At the r²SCAN level, MgPdCuAu [P4/nmm] shows a ΔHf of -0.41 eV/atom.

According to r2SCAN+rVV10, BaMgTe2 [P2_1/c] has a ΔHf of -1.53 eV/atom.

According to r²SCAN, Na2TaNbO6 [R3] has a ΔHf of -2.80 eV/atom.

At the HSEsol level, Rb2Pt3Se4 [C2/m] shows a ΔHf of -0.70 eV/atom.

At the r2SCAN+rVV10 level, CeAcF6 [P2_1/m] shows a ΔHf of -4.51 eV/atom.

According to GGA-PBE, RbBe2Cl5 [P31m] has a ΔHf of -1.62 eV/atom.

According to r2SCAN+U, KFeSi2O6 [P1] has a ΔHf of -2.61 eV/atom.

At the GGA-PBE level, α-CsPbBr3 shows a ΔHf of -1.31 eV/atom.

According to r2SCAN+U, Li5Co2F12 [P312] has a ΔHf of -2.59 eV/atom.

At the r²SCAN level, VMn2Sb3 [R-3c] shows a ΔHf of -0.23 eV/atom.

According to r²SCAN, BeC3N2 [P2_1] has a ΔHf of -0.34 eV/atom.

According to r²SCAN, ReNF [Pmn2_1] (ISPIN = 1) has a ΔHf of -0.90 eV/atom.